| crystal | symmetry | system | method | remark | result |
|---|---|---|---|---|---|
| tetragonal Ru$_2$Al$_3$ | I4/mmm | yttrium incorporated on the ruthenium sublattice (Y$_\text{Ru}$), element-rich limits at μ$_i$ = μ$_i$(pure element) or where a vacancy formation energy reaches zero, other compounds neglected | r2SCAN | not checked against measurements | solution energy of Y under Ru-rich conditions, relative to bulk Y 2.85 eV; solution energy of Y under Al-rich conditions, relative to bulk Y 0.94 eV |
| amorphous InGaZnO4 (cooled at 3 K/ps) | - | In atom (neighbours O at 2.13, 2.16, 2.18 and 2.19 Å; H at 1.78 Å; nearest metal Zn at 3.13 Å; 1.78 Å from the defect) at interstitial H (charge -1; as H on metal; nearest metals In at 1.8 Å, Zn at 2.5 Å, Ga at 2.9 Å, In at 3.1 Å and Ga at 3.1 Å) | r2SCAN | such values missed their lab check, which had only other elements; a learned potential made the glass; usually not the lowest form at this charge; includes a lasting rearrangement of the glass; the sign means little, as η is near 1 | quadrupole coupling constant C_Q of ¹¹⁵In 389 MHz; asymmetry parameter of the nuclear quadrupole interaction 0.93 |
| cubic IrAl | Pm-3m | magnesium diffusing by the vacancy mechanism, Ir-site substitutional–vacancy pair, vacancy also on the Ir site | r2SCAN | - | QTAIM (Bader) net atomic charge of Mg at the saddle point 1.59 e; local magnetic moment on Mg in the transition state 0 μ_B; saddle-point relaxation volume 7.8 Å³; d$_{min}$(Mg-Al) at the TS 2.64 Å; d$_{min}$(Mg-Ir) at the TS 2.78 Å |
| hexagonal ZrB$_2$ | P6/mmm | one extra Rh atom, B-site kick-out, with the displaced B kept in the cell | r2SCAN | - | Rh magnetic moment 0 μ_B; relaxation volume 27.6 Å³; minimum Rh-B distance 2.04 Å; minimum Rh-Zr distance 2.65 Å |
| m-HfO$_2$ | - | complex formed by nitrogen incorporated on the oxygen sublattice and yttrium incorporated on the hafnium sublattice (N$_\text{O}$–Y$_\text{Hf}$), ground-state structure at each charge state q | DD-r²SCAN | not checked against measurements | lowest principal elastic dipole moment at charge +4 and E$_F$ = E$_v$ (positive sign: defect expands the lattice) 11.9 eV; middle eigenvalue of the elastic dipole tensor, charge state +4, E$_F$ at the valence band maximum (positive for lattice expansion) 27.8 eV; highest elastic dipole principal value for the defect with charge +4, Fermi level at the top of the valence band (expansion positive) 29.8 eV |
| dissociation of adsorbed SiCl$_3$N(C(CH$_3$)(NCH(CH$_3$)$_2$))(CH(CH$_3$)$_2$) into adsorbed iPr-amd and adsorbed SiCl$_3$ on the Ni/Si-terminated NiSi(010) surface (axes b < a < c) | - | iPr-amd: N,N'-diisopropylacetamidinate | harmonic transition-state theory on r²SCAN+rVV10//rev-vdW-DF2 | the same calculation in rev-vdW-DF2 missed its lab check on barriers; a lower, chelated state may have been missed; the path may rise further; only an estimate, as no saddle converged | log10 of the forward rate coefficient in s⁻¹ at 200 °C 1.6; log10 of the forward rate coefficient in s⁻¹ at 300 °C 3.5; log10 of the forward rate coefficient in s⁻¹ at 400 °C 4.8 |
| bare MgO(100) | - | ordered monolayer of the thiol C10H5F17S (R-SH → RS* + H*, R = 1H,1H,2H,2H-perfluorodecyl, H* on a surface anion), 2.84 molecules per nm², 1 per cell | rev-vdW-DF2 | this kind of calculation missed its lab check; such changes were mostly too negative; protons moved, so the layer isn't quite the equation's product | vacuum level shift ΔE$_{vac}$ on coating, excluding band bending -0.18 eV |
| H-Ge(111) surface with each top Ge atom singly terminated | - | etch step (*Ge)GeH2Cl → *GeCl + GeH2(g) (GeH2 leaving), supercell cross-section 1.25 nm² | rev-vdW-DF2//r²SCAN+rVV10 | r2SCAN+rVV10 missed its lab check on barriers; the products lie above the transition state; the saddle covers only part of the step | energy barrier 1.42 eV; overall barrier height (greatest energy of any state above any preceding one, desorption steps included) 2.04 eV |
| missing O atom with S added, near the boundary of amorphous HfO$_2$ on amorphous SiO$_2$ | - | 1.2 Å into the a-HfO$_2$ from interface 1 | HISS | one site in one model; includes a wider rearrangement of the stack; not checked against measurements | binding energy E$_b$ referenced to an isolated S atom, positive for a bound state, with the defect charge unchanged at 0 6.05 eV; detachment energy of sulfur as a free atom when the Fermi level lies at the conduction band edge of amorphous HfO$_2$ 6.05 eV |
| a single Co adatom on Mo(110) with Ge in a quarter of its top layer | - | - | RPBE | not checked against measurements; the added element's arrangement is assumed | lowest hopping diffusion barrier 0.576 eV; exchange-mechanism migration barrier of the adatom at the surface 0.394 eV |
| Ga-Zn-O in the amorphous phase (Ga:Zn at. ratio 1:1) | - | Ga atom (neighbours O at 1.89, 1.96, 2.10, 2.17 and 2.27 Å; H at 1.63 Å; nearest metal Ga at 2.97 Å; 1.63 Å from the defect) at interstitial H (charge -1; as H on metal; nearest metals Ga at 1.6 Å, Zn at 2.2 Å, Ga at 2.5 Å, Zn at 2.9 Å and Zn at 3.0 Å) | r2SCAN | such values missed their lab check; a learned potential made the glass; usually not the lowest form at this charge; the sign means little, as η is near 1 | ⁷¹Ga quadrupole coupling C_Q (eQV_zz/h) 33.5 MHz; asymmetry parameter of the nuclear quadrupole interaction 0.96 |
| Fe 6-atom cluster supported on TiN(111) with a complete O layer occupying the next layer of N sites | - | no reaction with the surface | RPBE | the same calculation in r2SCAN+rVV10 missed its lab check; an idealized termination | ΔE(upright or heaped − flat-lying) -0.75 eV |
| α-quartz SiO2 | P3221 | As on Si's site next to Ga on Si's site, charge +1, spin 1/2, about C1 symmetry, nucleus: Si with 4 O at 1.59 to 1.70 Å, 1.7 Å from the atom with the most spin | DD-PBE0 on HSE06 geometries | HSE06, which gave the structure, may spread the hole too far | integrated spin magnetization in the atom's Voronoi volume -0.011 electrons |
| cubic PtAl$_2$ | Fm-3m | isolated [100] nanowire with a diameter of 0.47 nm, made, wire stoichiometry Al$_4$Pt$_2$, 6 atoms in the 1D unit cell | r2SCAN | - | DOS at E$_F$ 0.455 states/(eV atom) |
| Pt(MeCp)Me3 adsorbed on chlorinated rutile TiO2(110), with 2.6 terminal Cl and 2.6 bridging Cl per nm² | - | undissociated, 0.87 molecules/nm² | r²SCAN+rVV10 | not checked against measurements; depends on the slab's thickness | adsorbate binding energy E$_b$ (more negative = stronger binding) -1.04 eV |
| diffusion of the interstitial C along the coincidence interface of tetragonal MoSi2(110) with N-terminated wurtzite AlN(000-1) | - | matched at 4:9 surface cells, rotated by 0.1°, AlN strained by -2.8% and -3.1% | PBEsol | the same calculation in r2SCAN missed its lab check; an idealized interface | migration barrier along [-111] 1.17 eV; migration barrier in the plane, perpendicular to [-111] 1.17 eV; lowest-direction migration energy relative to bulk 0.77 eV; migration barrier in the easiest direction minus the bulk's, plus the segregation energy -2.57 eV |
| 4H-SiC | P63mc | Be on Si's site next to F on C's site, 4H polytype, charge 0, spin 1/2, on the hexagonal site of Si and the quasi-cubic site of C, about C1 symmetry, nucleus: Si with 3 C at 1.85 to 1.86 Å, with the most spin | DD-PBE0 on HSE06 geometries | this charge is never the stable one | integrated spin magnetization in the atom's Voronoi volume 0.420 electrons |
| Si | - | complex formed by a substitutional tin impurity and a substitutional zinc impurity (Sn$_\text{Si}$–Zn$_\text{Si}$), ground-state structure at each charge state q | r2SCAN | the spin is unsure | lowest eigenvalue of the elastic dipole tensor in charge state 0 (positive for lattice expansion) -3.5 eV; intermediate eigenvalue of the elastic dipole tensor in charge state 0 (positive for lattice expansion) 12.7 eV; elastic dipole tensor, max. principal value (q = 0, > 0 for expansion) 12.7 eV |
| zinc-blende GaAs | F-43m | Be on Ga's site next to a vacancy of As, charge +1, spin 1/2, about Cs symmetry, nucleus: Ga with 4 As at 2.45 to 2.48 Å, 4.04 Å from the atom with the most spin, mean of 2 alike | PBEsol on HSE06 geometries | this charge is never the stable one; the isotropic part lacks core polarization | ⁶⁹Ga isotropic hyperfine coupling 48.5 MHz; anisotropic part (A∥ − a$_{iso}$)/2 of the ⁶⁹Ga hyperfine interaction 3.74 MHz |
| a-InGaZnO (In:Ga:Zn = 10:1:1) | - | In atom (bonded to 5 O; 2.22 Å from the defect) at an O vacancy (charge +2; the missing O was bonded to 2 In and 1 Zn; nearest metals Zn at 1.9 Å, In at 2.2 Å, In at 2.3 Å, In at 3.2 Å and In at 3.5 Å) | r2SCAN | such values missed their lab check, which had only other elements; a learned potential made the glass | quadrupole coupling constant C_Q of ¹¹⁵In 190 MHz; asymmetry parameter of the nuclear quadrupole interaction 0.59 |
| reaction [Au(HSO$_4$)(H$_2$O)](aq) ⇌ [Au(SO$_4$)(H$_2$O)]⁻(aq) + H⁺(aq) | - | ligand, in any protonation state: sulfate | PBE0-D3(BJ)/SMD//B3LYP-D4 with 12 explicit outer waters | the same calculation in ωB97M-V/SMD missed its lab check; the method's mean absolute error on like measurements is 2.2 log units; a species often fell apart among outer waters | pKa (25 °C) -2.8 |
| vacuum-separated Hf$_{0.5}$Zr$_{0.5}$O$_2$ (100) slab containing 4 cation planes and constructed from the non-centrosymmetric orthorhombic structure (space group Pca2_1) | - | polarization along the c axis, alternating Hf/Zr layers, coverage of 2 H$_2$O per 26 Å² on each surface | HSE06 on r²SCAN+rVV10 geometries | not checked against measurements | E$_{rel}$ w.r.t. monoclinic P21/c bulk and H$_2$O(g) at 0 K 67.5 meV per cation |
| distorted cubic TaN(100) without adsorbates | - | surface Ta atom (bonded to 5 N, and to In of the adsorbate; 0.7 Å below the adsorbate-free surface's top heavy atom) beside reacted InCl3 (split into Cl2In (on Ta) and Cl (on Ta)), surface coverage 0.65 nm⁻² | r²SCAN+rVV10 | the thin slab distorts; the surface is metastable, as it has a lower form; other products may be lower | minimum Ta–N bond length 2.16 Å; longest Ta–N bond length 2.30 Å; r(Ta_surf–In_ads) 3.13 Å |
| O on N's site with added H near the interface of Si3N4 on the polar faces of Al0.25Ga0.75N | - | 4.1 Å into Al$_{0.25}$Ga$_{0.75}$N from its metal-face (0001) plane, which forms interface 1 with Si$_3$N$_4$ | HSE06 | one site in one model; not checked against measurements | binding energy E$_b$ referenced to an isolated H atom, positive for a bound state, with the defect charge unchanged at +1 -0.19 eV |
| hydroxylated monoclinic ZrO$_2$ (001) facet with 7.5 μ-OH groups per nm² | - | surface Zr atom (bonded to 6 O, and to N of the adsorbate; 1.0 Å below the adsorbate-free surface's top heavy atom) beside the adsorbed product of the step O-H* + Zr(NEtMe)4 → O-Zr(NEtMe)3* + HNEtMe, surface coverage 0.93 nm⁻² | r²SCAN+rVV10 | the product may have lower forms | minimum Zr–O bond length 2.02 Å; longest Zr–O bond length 2.43 Å; r(Zr_surf–N_ads) 2.57 Å |
| P21/c monoclinic phase of HfO$_2$ with Mg dopants at 6.25% of cation sites and charge-neutralizing O vacancies at 3.12% of sites | - | lattice-matched to the polar phase's (001) plane under -2% biaxial strain, own minimum-energy orientation, cation disorder from a single Hf$_{30}$Mg$_2$O$_{62}$ SQS | PBEsol | not checked against measurements | shortest lattice parameter of the pseudocubic cell 4.923 Å; pseudocubic lattice parameter b$_{pc}$, with a$_{pc}$ ≤ b$_{pc}$ ≤ c$_{pc}$ 5.099 Å; long-axis lattice parameter of the pseudocubic cell 5.349 Å |
| cubic Mg$_3$CdTe$_4$ | P-43m | germanium incorporated on the cadmium sublattice (Ge$_\text{Cd}$), atomically ordered alloy | r²SCAN+rVV10 with HSE06 band edges | such peaks were too low in GaN | emission peak energy for radiative electron capture in charge state +1 1.38 eV |
| P42/nmc tetragonal HfO$_2$, Lu on 6.25% of cation sites, compensating O vacancies on 1.56% of O sites | - | lattice-matched to the polar phase's (111) plane under -2% biaxial strain, own minimum-energy orientation, cation disorder from a single Hf$_{30}$Lu$_2$O$_{63}$ SQS | r²SCAN+rVV10 | the tetragonal cell is distorted, and is tetragonal only on average | unit-cell volume per cation site 33.29 Å³; mean biaxial stress (tension positive) -1.2 GPa |
| the gas-phase protolysis ZrF3I + HI → ZrF2I2 + HF | - | - | transition-state theory with Eckart tunneling on CCSD(T)//ωB97X-D3(BJ) | the same calculation in ωB97M-V missed its lab check on rates; its basis overbinds saddles with such heavy atoms, so the barrier is probably too low | log₁₀[k$_∞$(100 °C)/(cm³ molec⁻¹ s⁻¹)] -18.0; log₁₀[k$_∞$(200 °C)/(cm³ molec⁻¹ s⁻¹)] -17.0; log₁₀[k$_∞$(300 °C)/(cm³ molec⁻¹ s⁻¹)] -16.3; log₁₀[k$_∞$(400 °C)/(cm³ molec⁻¹ s⁻¹)] -15.8 |
| substitutional Sn at a lattice site 1.7 Å below the ferromagnetic Ni(100) surface | - | - | RPBE on rescaled rev-vdW-DF2 geometries | the same calculation in rev-vdW-DF2 missed its lab check on pure metals | substitution energy E$_{sub}$, Sn on Ni site, μ_Sn = μ(α-Sn), μ_Ni = μ(ferromagnetic bulk Ni) 0.05 eV; segregation energy E$_{seg}$ with respect to the same type of site at a depth of 5.2 Å (negative if this site is favoured) 0.10 eV |
| bilayer of WSiGeN4 (N-Si-N-W-N-Ge-N from the bottom) on MoSi2N4 in AbBcBbA CaAbAaC stacking | - | anion positions in capital letters, lowest plane first, strained to remove the lattice mismatch | HSE06-D3(BJ) on r²SCAN+rVV10 geometries | not checked against measurements | potential step (top vacuum minus bottom vacuum) -705.6 mV |
| polar orthorhombic ZrO$_2$ (space group Pca2_1) with 6.25% of the cations replaced by Sr and 12.5% by Nb | - | σ = 0, Zr$_{26}$Nb$_4$Sr$_2$O$_{64}$ SQS (one configuration), monodomain, direction 1 = longest axis, direction 3 = +P defined from the fluorite structure | PBEsol | not checked against measurements | elastic constant C$_{11}$ 301 GPa; elastic constant C$_{22}$ 343 GPa; elastic constant C$_{33}$ 355 GPa; elastic constant C$_{23}$ 123 GPa; elastic constant C$_{13}$ 101 GPa; elastic constant C$_{12}$ 121 GPa |